* α-cristobalite SiO2(101) with 4.9 single silanols per nm², reaction O-Ru(EtCp)* + H2O + H2O → O-Ru(OH)* + EtCpH + H2O (co-reactant's ligand exchange; following O-H* + Ru(EtCp)(dmpd) → O-Ru(EtCp)* + Hdmpd; the grafted Ru is bonded to one O and one OH of the surface; dmpd = 2,4-dimethylpentadienyl), 1.63 nm² cell: rev-vdW-DF2//r2SCAN+rVV10 (remark: r2SCAN+rVV10 missed its lab check on barriers; a lower path may exist; a spin crossing wasn't calculated; other bonds change too) overall barrier (largest rise from any state to a later one, desorption included) 4.40 eV
* hydroxylated monoclinic HfO₂(-111) with 2.3 terminal and 2.3 bridging OH/nm², reaction O-H* + Hf(NMe2)4 → O-Hf(NMe2)3* + HNMe2 (first ligand exchange), 1.31 nm² cell: HSE06-D3(BJ)//r2SCAN+rVV10 (remark: r2SCAN+rVV10 missed its lab check on barriers; includes a rearrangement after desorption) overall barrier (largest rise from any state to a later one, desorption included) 0.06 eV
* Cl-terminated Si(001)-(2×1), reaction Ge2H6(g) + Cl* → GeH3* + GeH3Cl(g) (exchange with a surface group; the two bonds swap partners) at a surface Si atom, 2.36 nm² cell: r2SCAN+rVV10 (remark: not checked against measurements; includes a rearrangement after desorption) overall barrier (largest rise from any state to a later one, desorption included) 2.41 eV